DFT (r2SCAN) run on amorphous InGaZnO4 of low density (5.24 g/cm³), O atom (bonded to 4 In; 3.27 Å from the defect) at an O vacancy holding two H (charge +2; as one H on metal and a hydroxyl; the missing O was bonded to 2 In and 2 Zn; nearest metals In at 2.0 Å, In at 2.2 Å, Zn at 2.2 Å, Zn at 2.3 Å and Ga at 3.4 Å) (remark: such values missed their lab check; a learned potential made the glass; the sign means little, as η is near 1) finished: electric quadrupole coupling constant C_Q of the O-17 nucleus = 2.27 MHz, η (EFG) = 0.97